[hybrid DFT (HSE06)] Si dangling bond (backed by two Si and one Ge) with added SH near the interface of HfO2/SiO2 on Si0.75Ge0.25(001) strained to Si, 0.5 Å inside Si0.75Ge0.25 from interface 1, the top Si0.75Ge0.25 (001) surface capped by SiO2 (remark: one site in one model; the site was built around H, so may be tight; a lower structure may be missing; its depth differs with its charge; not checked against measurements): passivation reaction energy (negative if exothermic) exchanging atoms with orthorhombic S8 and H2 molecules (Fermi level at mid-gap of Si0.75Ge0.25) = -1.84 eV, passivation reaction energy (negative if exothermic) from H2S, releasing 1/2 H2, Fermi level at mid-gap of Si0.75Ge0.25 = -1.41 eV